First-principles data

GFN1-xTB (tight binding) run on orthorhombic Sn2Ge5C [#35], (100)-plane biaxial strain: +1.6% finished: strain energy = 3.632 meV/atom, average in-plane normal stress (+ tensile, − compressive) = 1.170 GPa
r2SCAN run on NaAcSbH [P-6m2], +1% uniaxial strain along [0001] finished: strain energy = 0.610 meV/atom, uniaxial stress (+ tensile, − compressive) = 0.818 GPa
r2SCAN run on monoclinic Cd3PBrI2 [#6], uniaxial strain ∥ [010]: -1.5% finished: strain energy = 0.872 meV/atom, uniaxial stress (+ tensile, − compressive) = -0.532 GPa
PBEsol run on hexagonal Mg2LaHgP3 [#194], uniaxial strain ∥ [11-20]: +1.2% finished: strain energy = 0.728 meV/atom, uniaxial stress (+ tensile, − compressive) = 1.073 GPa
MACE-MPA-0 (machine-learned potential) run on rhombohedral strontium hexafluorotitanate [#166], (0001)-plane biaxial strain: -2.25% finished: strain energy = 5.152 meV/atom, average in-plane normal stress (+ tensile, − compressive) = -2.871 GPa
PBEsol run on AlZn3 [R-3m], +1.5% biaxial strain in the (0001) plane (remark: doubtful: the k-mesh, or the interpolation on it, may be too coarse) finished: strain energy = 3.367 meV/atom, average in-plane normal stress (+ tensile, − compressive) = 1.663 GPa
MACE-MPA-0 (machine-learned potential) run on monoclinic MgY4Se7 [#8], uniaxial ε_[010] = +3%, ε_⊥ = 0 finished: strain energy = 7.765 meV/atom, uniaxial stress (+ tensile, − compressive) = 3.158 GPa
AM05 run on rock-salt cadmium sulfide [#225], +2% (001) biaxial strain, out-of-plane dimension fixed finished: strain energy = 8.943 meV/atom, average in-plane normal stress (+ tensile, − compressive) = 3.368 GPa
MS1 run on YScIn2N4 [Pmm2], -2% uniaxial strain along [001] finished: strain energy = 5.245 meV/atom, uniaxial stress (+ tensile, − compressive) = -6.022 GPa
SevenNet-0 (machine-learned potential) run on α-gallium oxide [#167], (10-10)-plane biaxial strain: -3.6% finished: strain energy = 27.04 meV/atom, average in-plane normal stress (+ tensile, − compressive) = -12.29 GPa
CHGNet 0.3.0 (machine-learned potential) run on Si3C [Imm2], -4.5% biaxial strain in the (001) plane finished: strain energy = 29.30 meV/atom, average in-plane normal stress (+ tensile, − compressive) = -7.680 GPa
PBEsol run on tetragonal Ge2Si [#141], +2% (110) biaxial strain, out-of-plane dimension fixed finished: strain energy = 9.192 meV/atom, average in-plane normal stress (+ tensile, − compressive) = 3.275 GPa
AM05 run on cubic copper nitride, uniaxial ε_[111] = +3%, ε_⊥ = 0 finished: strain energy = 5.432 meV/atom, uniaxial stress (+ tensile, − compressive) = 4.358 GPa
SevenNet-l3i5 (machine-learned potential) run on CuAl2-type Ta2Ni, (100)-plane biaxial strain: -1% finished: strain energy = 1.966 meV/atom, average in-plane normal stress (+ tensile, − compressive) = -2.026 GPa
HSE06 run on monoclinic Cd2Sn2AsSb3 [#5], uniaxial strain ∥ [100]: -1.5% finished: strain energy = 1.009 meV/atom, uniaxial stress (+ tensile, − compressive) = -0.834 GPa
r2SCAN run on GaAlN2 [R3m], +1% uniaxial strain along [11-20], other dimensions held finished: strain energy = 1.273 meV/atom, uniaxial stress (+ tensile, − compressive) = 3.965 GPa